Within HSE12, a (111) slab of cesium thorium iodide Cs2ThI6 (about 14 Å thick (on the ordered crystal's own axes)) is found to have an electron affinity of 2.39 eV.